First-principles data

Compound  Case  Theory  Remark  Result
OH-terminated α-cristobalite SiO$_2$(101), 4.9 single SiOH/nm²  reaction O-Ni(iPr-amd)* + N2H4 → O-Ni(NHNH2)* + HiPr-amd (co-reactant's ligand exchange; following O-H* + Ni(iPr-amd)2 → O-Ni(iPr-amd)* + HiPr-amd; the grafted Ni is bonded to one O and one OH of the surface; iPr-amd = N,N'-diisopropylacetamidinato), cell cross-section 1.63 nm² parallel to the surface  transition-state theory on RPBE//r2SCAN+rVV10  r2SCAN+rVV10 missed its lab check on barriers; a higher saddle may lie on the way; a spin crossing wasn't calculated; the products lie above the transition state; the reference surface isn't in its lowest form; the reference surface relaxed to a lower form; the surface rearranged as it relaxed  log10 of the rate of crossing the barrier in s⁻¹ (from the gas at 1 Torr, per free site, 100 °C) 4.2; log10 of the rate of crossing the barrier in s⁻¹ (from the gas at 1 Torr, per free site, 200 °C) 3.5; log10 of the rate of crossing the barrier in s⁻¹ (from the gas at 1 Torr, per free site, 300 °C) 3.1; log10 of the rate of crossing the barrier in s⁻¹ (from the gas at 1 Torr, per free site, 400 °C) 2.8; log10 of the rate constant of crossing the barrier in s⁻¹ (from the adsorbed state, 100 °C) 7.0; log10 of the rate constant of crossing the barrier in s⁻¹ (from the adsorbed state, 200 °C) 8.3
Si(111) capped by a monolayer of F, one on each topmost Si  etch step (*Si)SiF3 + Br(g) → *Si• + SiBrF3(g) (Br• breaking the last Si-Si back bond; once the site has reacted with 2 F2), simulation cell with a 1.15 nm² cross-section parallel to the surface  transition-state theory on HSE06-D3(BJ)//r2SCAN+rVV10  this method missed its lab check on barriers; an adsorbed atom starts beneath the surface; its electronic state is in doubt; semilocal DFT tends to lower or remove radicals' barriers; without the halogen atom's spin-orbit coupling  log10 of the rate of crossing the barrier in s⁻¹ (from the gas at 1 Torr, per free site, 25 °C) -2.6; log10 of the rate of crossing the barrier in s⁻¹ (from the gas at 1 Torr, per free site, 250 °C) 0.2; log10 of the rate of crossing the barrier in s⁻¹ (from the gas at 1 Torr, per free site, 600 °C) 1.8
β-Si$_3$N$_4$(0001) terminated with 6.0 NH$_2$/nm² and 6.0 NH/nm²  etch step (*N)2(*NH)SiF + HF(g) → (*N)2SiF2···*NH2 (HF adding across the Si-N back bond (to *NH), with a neighbouring group of the surface as the proton's relay), simulation cell with a 1.50 nm² cross-section parallel to the surface  transition-state theory on RPBE//r2SCAN+rVV10  r2SCAN+rVV10 missed its lab check on barriers; a higher saddle may lie on the way; other bonds change too  log10 of the rate of crossing the barrier in s⁻¹ (from the gas at 1 Torr, per free site, 250 °C) -9.2; log10 of the rate of crossing the barrier in s⁻¹ (from the gas at 1 Torr, per free site, 600 °C) -4.9; log10 of the rate constant of crossing the barrier in s⁻¹ (from the adsorbed state, 25 °C) -13.7; log10 of the rate constant of crossing the barrier in s⁻¹ (from the adsorbed state, 250 °C) -2.7; log10 of the rate constant of crossing the barrier in s⁻¹ (from the adsorbed state, 600 °C) 3.1
dimerized Ge(100)-(2×1) with one terminal Ge-H bond per dimer atom  etch step (*Ge)2(*GeH)Ge• + HCl(g) → (*Ge)2(*GeH)GeCl + H(g) (the dangling bond taking Cl from HCl), computational cell spanning 1.28 nm² in the surface plane  transition-state theory on HSE06-D3(BJ)//r2SCAN+rVV10 with a ωB97M-V cluster correction  r2SCAN+rVV10 missed its lab check on barriers; semilocal DFT tends to lower or remove radicals' barriers  log10 of the rate of crossing the barrier in s⁻¹ (from the gas at 1 Torr, per free site, 25 °C) -12.5; log10 of the rate of crossing the barrier in s⁻¹ (from the gas at 1 Torr, per free site, 250 °C) -5.3; log10 of the rate of crossing the barrier in s⁻¹ (from the gas at 1 Torr, per free site, 600 °C) -1.2; log10 of the rate constant of crossing the barrier in s⁻¹ (from the adsorbed state, 25 °C) -6.7; log10 of the rate constant of crossing the barrier in s⁻¹ (from the adsorbed state, 250 °C) 1.9